{"compound": "wurtzite CdSe", "system": "uniaxial [11̄00] strain of -2.4%", "method": "OFR2", "CBM effective mass [m_e]": 0.08, "experimental value": "unstrained CdSe (wurtzite, P63mc): electron mass 0.13 m_e (300 K)"}
{"compound": "Ca₂MgPt₄Ge₃", "space_group": "#115", "system": "biaxial ε∥ = -2%, (110) plane", "method": "r2SCAN", "volume [Å³/atom]": 18.9}